Computed values

reaction Ti(N(CH3)2)Cp(NH)* → Ti(N(CH3)2)CpN* + H* on N/Ti-terminated TiN(100) by optB88-vdW//rev-vdW-DF2 (remark: the same calculation in rev-vdW-DF2 missed its lab check) -> E_TS − E_IS, with the adsorbed reactant as initial state 1.59 eV
SiCl2CH3* → CH3* + SiCl2* on Si-terminated tetragonal MoSi2(112) by r2SCAN+rVV10//rev-vdW-DF2 (remark: the same calculation in rev-vdW-DF2 missed its lab check; only an estimate, as no saddle converged) -> E_TS − E_IS, with the adsorbed reactant as initial state 1.05 eV
the reaction BH2F* → BH2* + F* on Mo(321) by r2SCAN+rVV10//rev-vdW-DF2 (remark: the same calculation in rev-vdW-DF2 missed its lab check) -> E_TS − E_IS, with the adsorbed reactant as initial state 0.23 eV, transition-state energy referenced to the vapor-phase reactant -2.00 eV
N(CH3)2 detachment step on Al–Ir-terminated IrAl(110) (Al(N(CH3)2)2(acac)* → Al(N(CH3)2)(acac)* + N(CH3)2*), acac: acetylacetonate by optB88-vdW//rev-vdW-DF2 (remark: the same calculation in rev-vdW-DF2 missed its lab check) -> E_TS − E_IS, with the adsorbed reactant as initial state 0.77 eV, transition-state energy referenced to the vapor-phase reactant -1.87 eV
SiBr3CH3_ads → SiBr2CH3_ads + Br_ads on silicon-terminated Mo3Si(110) by RPBE//rev-vdW-DF2 (remark: an adsorbed state has a lower form, perhaps behind a barrier; DFT didn't follow the whole path; the reactant is unbound in this method, so this means little) -> E_TS − E_IS, with the adsorbed reactant as initial state 0.38 eV
the reaction C2H6* → 2 CH3* on Ru(10-11) by rev-vdW-DF2 (remark: this method missed its lab check; only an estimate, as no saddle converged) -> E_TS − E_IS, with the adsorbed reactant as initial state 1.75 eV, transition-state energy referenced to the vapor-phase reactant 1.40 eV
Rh(C2H5)F(ads) → RhF(ads) + C2H5(ads) on mixed-terminated (Al/Rh) RhAl(110) by rev-vdW-DF2 (remark: this method missed its lab check; further bonds break past the saddle) -> E_TS − E_IS, with the adsorbed reactant as initial state 0.83 eV
surface reaction Al(acac)(ads) → Al(ads) + acac(ads) on Ir(111), acac: acetylacetonate by RPBE//rev-vdW-DF2 (remark: DFT didn't follow the whole path) -> E_TS − E_IS, with the adsorbed reactant as initial state 2.94 eV
reaction CN* → C* + N* on Rh(111) precovered with 5.0 CH3C per nm², 1.01 nm² cell by r2SCAN+rVV10//rev-vdW-DF2 (remark: the same calculation in rev-vdW-DF2 missed its lab check on clean surfaces' barriers; the barrier may be too low, as DFT didn't follow the whole path; the slab's lower magnetic state isn't used) -> E_TS − E_IS, with the adsorbed reactant as initial state 1.91 eV, reverse activation barrier from the separately adsorbed products 2.07 eV, change in apparent activation energy relative to the clean surface, both measured from the gas phase 0.39 eV
reaction Ni(dmap)* → Ni* + dmap* on Ni/Si-terminated NiSi(111), dmap: 1-dimethylamino-2-propoxide by optB88-vdW//rev-vdW-DF2 (remark: the same calculation in rev-vdW-DF2 missed its lab check) -> E_TS − E_IS, with the adsorbed reactant as initial state 1.07 eV
SiH2CH3(ads) → CH3(ads) + SiH2(ads) on mixed-terminated (Co/Si) CoSi(100) by optB88-vdW//rev-vdW-DF2 (remark: the same calculation in rev-vdW-DF2 missed its lab check) -> E_TS − E_IS, with the adsorbed reactant as initial state 0.93 eV
elementary step SiCl(CH3)2* + * → SiClCH3* + CH3* on Cu(111) by RPBE//rev-vdW-DF2 -> E_TS − E_IS, with the adsorbed reactant as initial state 1.31 eV
the reaction Co(CH3C(CH2)CH3)Cl* → CoCl* + CH3C(CH2)CH3* on Al/Co-terminated CoAl(110) by optB88-vdW//rev-vdW-DF2 (remark: the same calculation in rev-vdW-DF2 missed its lab check; the saddle has no imaginary mode on a rigid slab; the program warned about an electronic state) -> E_TS − E_IS, with the adsorbed reactant as initial state 0.74 eV
the reaction SiH* → H* + Si* on Si/Ti-terminated C54-TiSi2(131) (axes a < b < c) by RPBE//rev-vdW-DF2 -> E_TS − E_IS, with the adsorbed reactant as initial state 0.19 eV
SiH3N(CH3)2* → N(CH3)2* + SiH3* on Si-terminated tetragonal WSi2(112) by RPBE//rev-vdW-DF2 -> E_TS − E_IS, with the adsorbed reactant as initial state 0.63 eV, transition-state energy referenced to the vapor-phase reactant 0.39 eV